cubic SrVO3 (space group Pm-3m) by HSE06 → calculated Eg^dir 2.27 eV
Ca2Zn3Ga (space group Cm) by r2SCAN → volume per atom 20.7 Å3/atom
TmTe5 (space group Cmcm) by r2SCAN+rVV10 → formation energy from the elements -0.60 eV atom⁻¹
MAX-phase Zr2InN (0001) by r2SCAN → H2O adsorption energy ΔE_ads in the molecular state from r2SCAN -0.80 eV
Sr2Bi2S5 (space group Pnma), point defect v(S)^{×} by r2SCAN+rVV10 → vacancy-induced change in total magnetic moment 0.00 μ_B
Sr2Pt8As (space group Amm2) by r2SCAN → mass per unit volume 14.36 g cm⁻³, E_compound − E_competing phases -22 meV/atom, cohesive energy of the solid 5.42 eV atom⁻¹, N(EF) 0.46 per eV per atom
Cd2InBi5 (20-1) (space group Cm) by RPBE (remark: perhaps lowered by a distortion) → E_surf 0.10 J/m2
B2 PdBe (211) (space group Pm-3m) by r2SCAN → E_surf 1.92 J/m2
Ti3Te2 (space group I4/mmm) by r2SCAN+rVV10 → mass per unit volume 6.01 g cm⁻³, cohesive energy of the solid 4.59 eV atom⁻¹, N(EF) 0.682 per eV per atom
Au2Ga2Sb (space group P-3m1) by r2SCAN → incompressibility 79 GPa
Gd3Rh2Tl3 (space group P-62m), (10-10) surface by r2SCAN → H adsorption energy (r2SCAN) -0.49 eV, ΔE_ads(CH3) at the r²SCAN level 0.16 eV, r2SCAN adsorption energy of H relative to that of CH3 -0.65 eV
PbCu2CdSeS3 (space group Cm) by r2SCAN → formation energy from the elements -0.42 eV atom⁻¹
CaNi5 (space group P6/mmm) by r2SCAN → mass per unit volume 6.90 g cm⁻³, E_compound − E_competing phases 1 meV/atom, cohesive energy of the solid 4.30 eV atom⁻¹, N(EF) 0.87 per eV per atom [experiment: density 6.5 g/cm³]
LaIn4 (space group Imma) by r2SCAN+rVV10 → shear modulus 27 GPa, modulus of elasticity in tension 70 GPa
Na4Ge2Si3O12 (space group R-3c) by r2SCAN → magnetic moment per atom 0.00 μB per atom
L21 Ru2CrGe by r2SCAN → magnetic moment per atom 0.00 μB per atom
Cu3Au-type MnZn3 by r2SCAN → incompressibility 95 GPa
Sr3In2P4 (space group Pnnm) by the study of doping limits (r2SCAN, against HSE06's band edges) → n-type doping limit (E_CBM − EF) -0.49 eV, p-type pinning energy relative to the VBM -0.19 eV
Ca3Co16AlO32 (space group C2) by r2SCAN+U (remark: the magnetic order is undecided) → magnetic moment per atom 0.06 μB per atom
TaWSi (210) (space group Pnma) by the study of adsorption in HSE06 (starting from r2SCAN's structures) → adsorption energy E_ads of H at the HSE06 level -0.96 eV
ordered Ba0.5Sr0.5O (space group R-3m), point defect Ag(i) by r2SCAN, against HSE06's band edges → donor level below the CBM 0.40 eV, deepest defect transition level, from the nearer of the VBM and CBM 0.84 eV
Mo3Al2C (space group P4132), (210) surface by r2SCAN+rVV10 → E_surf 2.70 J/m2
lithium hexafluoroarsenate (space group R-3) by r2SCAN+rVV10 → volume per atom 11.0 Å3/atom
La2Rh4Zn3 (space group Cmce) by r2SCAN → incompressibility 116 GPa